First-principles data

Compound, Symmetry, Case, Functional, Remark, Result
Ag_4/m-HfO2(-111) (clean surface), -, "lowest form found, unreacted with the surface", HSE06+D3(BJ)//r2SCAN+rVV10, the same calculation in r2SCAN+rVV10 missed its lab check, island binding energy per atom with respect to well-separated adatoms (> 0 if bound) 1.00 eV; Eb = (E_slab + n E_atom − E_cluster/slab)/n 1.81 eV; energy cost of dividing into two surface-bound clusters with 2 and 2 atoms 0.53 eV
amorphous In-Ga oxide (In:Ga = 3:1), -, "O atom (bonded to 4 In; 2.82 Å from the defect) at interstitial H (charge +1; as a hydroxyl; nearest metals In at 2.7 Å, In at 2.8 Å, In at 2.8 Å, Ga at 3.0 Å and In at 3.2 Å)", r2SCAN, "not checked against measurements; a learned potential made the glass; includes a lasting rearrangement of the glass; without the cell's charged background, about 0.2 eV higher per unit of positive charge; with the core hole its sign may differ", "initial-state chemical shift of the O 1s binding energy from its mean in the defect-free film -0.17 eV; O 1s binding energy shift without final-state effects, relative to the same atom in the absence of the defect -0.10 eV"
perovskite SrTiO3/SrZrO3 (111) superlattice, -, "1 and 1 cation planes in turn, stress-free, space group P21/c", r2SCAN+rVV10, not checked against measurements, effective coordination number (ECoN) of Zr 6; greatest distance of any Zr atom from its ideal site 0.00 Å; average Ti bond length 1.963 Å; minimum bond length around Ti 1.962 Å; effective coordination number (ECoN) of Ti 6; greatest distance of any Ti atom from its ideal site 0.00 Å
surface reaction PO(ads) → O(ads) + P(ads) on Si-terminated NbSi2(10-12), -, -, optB88-vdW//rev-vdW-DF2, not checked against measurements; the surface itself rearranges, ΔE of reaction with adsorbates at infinite separation -1.64 eV
antipolar orthorhombic Pbca Hf0.5Zr0.5O2, -, "clamped to the polar phase's (111) plane at 0% biaxial strain, in its own lowest orientation, one quasi-random Hf16Zr16O64 cell", PBEsol, not checked against measurements, "pseudocubic lattice parameter, shortest axis 5.017 Å; intermediate edge length of the pseudocubic cell 5.058 Å; longest pseudocubic lattice constant 5.236 Å"
surface decomposition of Al(CH3)2ClI* to Al(CH3)2Cl* + I* on the Al termination of Al3Ti(110), -, -, r2SCAN+rVV10//rev-vdW-DF2, this method puts whole depositions too far uphill; an adsorbate has partly split, ΔE of reaction with adsorbates at infinite separation -0.05 eV
cubic cobalt disilicide, "Fm-3m, #225", "free-standing (100) nanofilm (thickness 0.71 nm), 5 atomic layers, both faces Si-terminated, with 7.1 H atoms/nm² adsorbed in an ordered layer on the top face, 300 K, current along [011]", PBEsol on rescaled r2SCAN geometries, not checked against measurements, "Sharvin conductance per unit width 6.77 G₀/nm; ballistic conductance per unit cross-sectional area 0.741 ×10¹⁵ S/m²; ballistic conductance per unit area relative to bulk 0.922; relative conductivity σ/σ_bulk (constant-τ approximation, same τ for both) 0.841; ballistic conductance normalized to the clean-film value in the same crystallographic direction 0.999"
zinc-blende InP, F-43m, "Na migration by the interstitial mechanism, path: the lowest for long-range travel, charge +1", PBEsol, the same calculation in r2SCAN missed its lab check, "lowest principal value of the migration dipole tensor, P_saddle − ⟨P_ground⟩ with the ground state averaged over its orientations (positive when it dilates the lattice) -3.0 eV; second-largest eigenvalue of the migration dipole tensor P_sad − ⟨Pgs⟩, ground state averaged over its orientations, positive sign for dilation 3.3 eV; ΔP_max, largest principal elastic dipole of the transition state after subtracting the orientation-averaged ground-state dipole (positive for dilatation of the crystal) 3.3 eV"